Calculated properties

At the GGA-PBEsol level, NaLiO2 in P63/mmc shows a CBM effective mass of 0.55 m_e. According to LDA+U, Ba2Zn2O2SeTe in P3m1 has a CBM effective mass of 0.21 m_e.